{"formula": "zinc-blende gallium nitride", "case": "at 1.5 GPa", "xc": "r²SCAN+rVV10", "relative enthalpy ΔH vs. the P63/mmc polymorph [meV per atom]": -491.2}
{"formula": "beta-quartz silica", "case": "at 4 GPa", "xc": "SevenNet-0 (machine-learned potential)", "relative enthalpy ΔH vs. the P63/mmc polymorph [meV per atom]": -81.41}
{"formula": "NaS", "sg": "P-62m", "case": "at 6 GPa", "xc": "DFT (LDA)", "relative enthalpy ΔH vs. the P63/mmc polymorph [meV per atom]": 24.89}
{"formula": "rock-salt RbI", "sg": "Fm-3m", "case": "at 1 GPa", "xc": "TPSS", "remark": "doubtful: it includes the strain energy of another functional's geometry", "relative enthalpy ΔH vs. the P63/mmc polymorph [meV per atom]": -19.55}